Compound & Case & Theory & Remark & Quadrupolar coupling constant of ⁹¹Zr [MHz] & Atomic spin population (Voronoi partitioning) [electrons] \\
\hline
monoclinic zirconium(IV) oxide & substitutional La on the Zr site (La$_{Zr}$), charge +2, spin 3/2, about C1 symmetry, nucleus: Zr with 7 O at 2.01 to 2.35 Å, 7.51 Å from the atom with the most spin & r²SCAN on HSE06 geometries & a lower, rearranged state exists & -42.9 & -0.013 \\